Calculated properties

NiPtRhIrO6 [R3] / r2SCAN+U / shear modulus G: 97 GPa / modulus of elasticity: 256 GPa
Hf3ON3 [Pm-3m] / r2SCAN / shear modulus G: 158 GPa / modulus of elasticity: 390 GPa
Lu4Al2O9 [P21/c] / r2SCAN / shear modulus G: 76 GPa / modulus of elasticity: 195 GPa
Pb2Se11 [P21] / r2SCAN+rVV10 / shear modulus G: 10 GPa / modulus of elasticity: 27 GPa
Tc5Si3 [P63/mcm] / r2SCAN / shear modulus G: 132 GPa / modulus of elasticity: 342 GPa
Ni3ZnInGa [P-6m2] / PBEsol / shear modulus G: 60 GPa / modulus of elasticity: 157 GPa
LaNpO4 [P4/mmm] / r2SCAN+U / shear modulus G: 59 GPa / modulus of elasticity: 159 GPa
perovskite CaNbO3 / r2SCAN / shear modulus G: 82 GPa / modulus of elasticity: 214 GPa
CdV4O11 [C2/m] / r2SCAN / shear modulus G: 24 GPa / modulus of elasticity: 59 GPa
Rb4Cu6O5 [P63/m] / r2SCAN+U / shear modulus G: 10 GPa / modulus of elasticity: 25 GPa
LiTi5N6 [C2/m] / PBEsol / shear modulus G: 198 GPa / modulus of elasticity: 477 GPa
NaBaTaNbO5N [P4mm] / r2SCAN+rVV10 / shear modulus G: 75 GPa / modulus of elasticity: 193 GPa
RuVO4 [P21/c] / r2SCAN / shear modulus G: 100 GPa / modulus of elasticity: 260 GPa
Ti6MnFe14Si7 [R-3] / r2SCAN / shear modulus G: 162 GPa / modulus of elasticity: 397 GPa
La3Ga2Al3O12 [I41/acd] / r2SCAN / shear modulus G: 89 GPa / modulus of elasticity: 227 GPa
CrPd [Cmcm] / r2SCAN / shear modulus G: 52 GPa / modulus of elasticity: 138 GPa
Mg3ScO4 [Pm-3m] / r2SCAN / shear modulus G: 107 GPa / modulus of elasticity: 259 GPa
Be2PN3 [Pnma] / r2SCAN / shear modulus G: 181 GPa / modulus of elasticity: 428 GPa
Y3Se4 [Pm-3m] / r2SCAN+rVV10 / shear modulus G: 44 GPa / modulus of elasticity: 111 GPa
Al3SbTe3 [Amm2] / r2SCAN+rVV10 / shear modulus G: 13 GPa / modulus of elasticity: 34 GPa
CuHgCdInS4 [I-4] / r2SCAN+rVV10 / shear modulus G: 19 GPa / modulus of elasticity: 53 GPa
ZrGeSi [Cmcm] / r2SCAN / shear modulus G: 90 GPa / modulus of elasticity: 218 GPa
ordered Li3Sn0.5Ge0.5 [P4/mmm] / PBEsol / shear modulus G: 22 GPa / modulus of elasticity: 54 GPa
Ag2CuO4 [Pc] / r2SCAN+U / shear modulus G: 39 GPa / modulus of elasticity: 102 GPa